| Compound | Space group | Case | Method | Result |
|---|---|---|---|---|
| monoclinic La(SeO3)F | P21/m | n-type carriers | HSE06 with spin–orbit coupling | highest power factor normalised by the relaxation time at 300 K 12 ×10¹⁰ W/(m K² s); highest power factor normalised by the relaxation time at 600 K 28 ×10¹⁰ W/(m K² s); highest power factor normalised by the relaxation time at 900 K 39 ×10¹⁰ W/(m K² s) |
| Sc3PtCu2In3 | P-62m | - | r2SCAN meta-GGA | platinum electric field gradient (Vzz) 17.7 ×10²¹ V/m²; asymmetry parameter of the electric field gradient at Pt 0.00 |
| Co8Si | I4/mmm | - | r²SCAN with spin–orbit coupling | Si orbital moment for magnetization along the c axis -0.003 μB |
| Hf2RhIrAs2 | Pm | Hf vacancy, site 1a at 0 0 0 | HSE06 hybrid DFT | donor level (+1/0) above Ev 0.22 eV; donor level (+1/0) below Ec 0.35 eV; acceptor level (0/−1) above Ev 0.35 eV; acceptor level (0/−1) below Ec 0.22 eV |
| trigonal Ba3ScSn2O9 | P-3m1 | - | r2SCAN meta-GGA | Curie point Tc 63 K |
| trigonal Sr2Ca | P-3m1 | - | r2SCAN meta-GGA | on-site magnetic moment m_Ca -0.01 μB |
| La3Ag3Au2 | P-62m | 197Au Mössbauer spectrum | r2SCAN meta-GGA | ΔEQ(Au) 2.21 mm/s; gold electric field gradient (Vzz) 20.8 ×10²¹ V/m²; asymmetry parameter of the electric field gradient at Au 0.00 |
| La2PtCu2 | C2/m | - | r2SCAN meta-GGA | platinum electric field gradient (Vzz) -28.1 ×10²¹ V/m²; asymmetry parameter of the electric field gradient at Pt 0.98 |
| inverse perovskite Ti3InN | - | - | r2SCAN meta-GGA | energy of the lowest plasmon mode 15.57 eV |
| rhombohedral Sr2IrGa | R3m | 193Ir Mössbauer parameters | r²SCAN+rVV10 | ΔEQ(Ir) 2.32 mm/s; iridium electric field gradient (Vzz) 15.0 ×10²¹ V/m²; asymmetry parameter of the electric field gradient at Ir 0.00 |
| monolayer antimonene on an IrTe2 electrode | - | - | r²SCAN+rVV10 | unrelaxed W_sep 0.416 J/m^2 |
| monoclinic Li2B2O4(OH)4 | P21/c | at a temperature of 300 K | r²SCAN+rVV10 | phonon thermal conductivity in the a direction inside one 100 nm grain 2.2 W/(m K) |